DFT results

Within r2SCAN+rVV10, CdK3Br5 [I4/mcm, tetragonal] is found to have an enthalpy of formation of -1.6 eV/atom.